Computed values

| formula | case | theory | remark | result |
|---|---|---|---|---|
| pristine rhenium (0001) substrate | N atom (in C2H6N; bonded to 2 C, and to 2 Re of the surface) of the adsorbed product of the step SiMe3(NMe2) → SiMe3* + NMe2*, surface concentration Γ = 0.95 nm⁻² | r2SCAN+rVV10 | the product may have lower forms | r(N-C) 1.47 Å; length of the N-Re bond to the substrate 2.19 Å; vertical distance above the highest heavy atom of the adsorbate-free surface 1.8 Å |
| α-cristobalite SiO2(101) with 4.9 single silanols per nm² | N atom (in C2H6NSb; bonded to 2 C and Sb) of the adsorbed product of the step O-Sb(NMe2)2* + H → O-Sb(NMe2)* + HNMe2 (earlier: Sb(NMe2)3 binds at O-H and loses NMe2 as HNMe2), coverage 0.61 per nm² | r2SCAN+rVV10 | the product may have lower forms | r(N-C) 1.45 Å; r(N-Sb) 2.01 Å; vertical distance above the highest heavy atom of the adsorbate-free surface 1.5 Å |
| hydroxylated monoclinic HfO2(-111), with 2.3 terminal OH and 2.3 bridging OH per nm² | N atom (bonded to 2 C and Al) of intact adsorbed Al(NMe2)3, coverage 0.76 per nm² | r2SCAN+rVV10 | - | r(N-C) 1.44 Å; r(N-Al) 1.83 Å; vertical distance above the highest heavy atom of the adsorbate-free surface 2.6 Å |